the (001) Ni2Ir surface [I4/mmm] (20.6 Å film) was studied in DFT (r2SCAN), where its density of electronic states g(E) within roughly 0.2 eV on either side of the Fermi level equals 1.600 states/eV per atom.
Within DFT (PBEsol), a (001) film of InCuAu (about 14 Å thick (on the ordered crystal's own axes), with Sn for the outermost In) (remark: doubtful) is found to have a density of electronic states g(E) within roughly 0.2 eV on either side of the Fermi level of 0.384 states/eV per atom.
Within SG4, the (110) Al5Ni2Rh2Ir surface [P4/mmm] (4.2 Å film) is found to have a density of electronic states g(E) within roughly 0.2 eV on either side of the Fermi level of 0.541 states/eV per atom.
Within hybrid DFT (HSE06), the (010) surface of Ta5Co [Cmmm] (13.3 Å film) is found to have a density of electronic states g(E) within roughly 0.2 eV on either side of the Fermi level of 0.699 states/eV per atom.
Within DFT (PBEsol), a (101) film of RhAuIn4 (about 7 Å thick ({111} on the underlying cubic axes)) (remark: doubtful) is found to have a density of electronic states g(E) within roughly 0.2 eV on either side of the Fermi level of 0.504 states/eV per atom.
The (111) surface of L12 AgCu3 [Pm-3m] (4.3 Å film) was studied in TM, where its density of electronic states g(E) within roughly 0.2 eV on either side of the Fermi level equals 0.299 states/eV per atom.
Within hybrid DFT (HSE06), the (10-10) Al3Pd2IrY3 surface [P-62m] (12.1 Å film) is found to have a density of electronic states g(E) within roughly 0.2 eV on either side of the Fermi level of 0.553 states/eV per atom.
Within vdW-DF3-opt1, the (110) surface of ScPt2In [Fm-3m] (4.6 Å film) (remark: doubtful) is found to have a density of electronic states g(E) within roughly 0.2 eV on either side of the Fermi level of 0.554 states/eV per atom.
CuYBC [P4/nmm] was studied in r2SCAN+rVV10, where its density of electronic states g(E) within roughly 0.2 eV on either side of the Fermi level equals 0.250 states/eV per atom.
the (101) Pt4Sc5Mg surface [P4/mmm] (9.8 Å film) was studied in mBEEF, where its density of electronic states g(E) within roughly 0.2 eV on either side of the Fermi level equals 0.751 states/eV per atom.
Within HSEsol, the (110) surface of Pt4NiAu [P4/mmm] (7.8 Å film) is found to have a density of electronic states g(E) within roughly 0.2 eV on either side of the Fermi level of 0.435 states/eV per atom, a spin polarization near E_F of -8.38 % and a maximum local spin moment of 1.413 μ_B.
Within r2SCAN+rVV10, the (101) surface of NbCrN [P4/nmm] (11.1 Å film) is found to have a density of electronic states g(E) within roughly 0.2 eV on either side of the Fermi level of 0.483 states/eV per atom.
NbLaSi3 [P6_3/mmc] was studied in DFT (PBEsol), where its density of electronic states g(E) within roughly 0.2 eV on either side of the Fermi level equals 0.493 states/eV per atom, its Voigt–Reuss–Hill shear modulus equals 83.89 GPa, its polycrystalline Young's modulus (Hill) equals 205.4 GPa, its c11 equals 248.6 GPa, its c12 equals 79.60 GPa and its c13 equals 61.88 GPa.
Within DFT (PBEsol), the (110) surface of VFeGa [I4mm] (6.0 Å film) is found to have a density of electronic states g(E) within roughly 0.2 eV on either side of the Fermi level of 1.077 states/eV per atom.
Within DFT (PBEsol), the (111) SnCu3 surface [Pm-3m] (6.6 Å film) (remark: doubtful) is found to have a density of electronic states g(E) within roughly 0.2 eV on either side of the Fermi level of 0.318 states/eV per atom.
Within rev-vdW-DF2, the (110) surface of Hf2VC3 [I4/mmm] (9.0 Å film) is found to have a density of electronic states g(E) within roughly 0.2 eV on either side of the Fermi level of 0.301 states/eV per atom.